Simulation summary

Ta₂WMoN₄ (Pmm2, #25) / TM / electronic density of states near the Fermi level (within about 0.2 eV) 0.400 states/eV per atom
WPdSi2 (P4/mmm) / SG4 / electronic density of states near the Fermi level (within about 0.2 eV) 0.513 states/eV per atom / ⟨vF⟩ 4.130 10⁵ m/s / ħω_p (directional average) 5.337 eV / Drude plasma frequency for light polarized in the basal plane 6.084 eV / ωp ∥ c 3.381 eV / ρ0λ averaged over transport directions 11.62 10⁻¹⁶ Ω m²
Si₃C (C2/m, #12), -1.5% equibiaxial strain in (001) / DFT (PBEsol) / electronic density of states near the Fermi level (within about 0.2 eV) 0.276 states/eV per atom
Ga₃AlP₂Bi₂ (P3m1, #156) / r2SCAN meta-GGA / electronic density of states near the Fermi level (within about 0.2 eV) 0.083 states/eV per atom
SrCa₂LaNi (P4/mmm, #123), under biaxial strain of -2.25% in the (100) plane, other dimensions fixed / MS1 / electronic density of states near the Fermi level (within about 0.2 eV) 0.700 states/eV per atom / ΔE vs. the undeformed cell 9.843 meV per atom / average in-plane stress (tensile positive) -1.863 GPa
NiAg₂In (I4/mmm, #139), at the lattice parameters of AuAg₂In / r2SCAN meta-GGA / electronic density of states near the Fermi level (within about 0.2 eV) 0.501 states/eV per atom / maximum local spin moment 0.000 μ_B
HfZrAg (I4mm, #107) / WC / electronic density of states near the Fermi level (within about 0.2 eV) 0.522 states/eV per atom / ⟨vF⟩ 4.288 10⁵ m/s
Sr₂IrRhIn₄ (Amm2, #38) / DFT (PBEsol) / electronic density of states near the Fermi level (within about 0.2 eV) 0.498 states/eV per atom / Voigt–Reuss–Hill shear modulus 25.77 GPa / polycrystalline Young's modulus (Hill) 67.91 GPa / Poisson's ratio (Hill) 0.318 / speed of sound (longitudinal, polycrystalline) 3.419 km s⁻¹ / aggregate shear-wave velocity VS 1.767 km s⁻¹
ZrRuRhGa (F4̄3m, #216) / TPSS / electronic density of states near the Fermi level (within about 0.2 eV) 0.095 states/eV per atom
dimanganese nitride (P6₃/mmc, #194), +3.6% equibiaxial strain in (0001) / DFT-LDA / electronic density of states near the Fermi level (within about 0.2 eV) 0.768 states/eV per atom
In₃AlBi₄ (R3m, #160) / HSE06 hybrid DFT / electronic density of states near the Fermi level (within about 0.2 eV) 0.037 states/eV per atom
In4PbS3 (I4/mmm) / HSE06 hybrid DFT / electronic density of states near the Fermi level (within about 0.2 eV) 0.235 states/eV per atom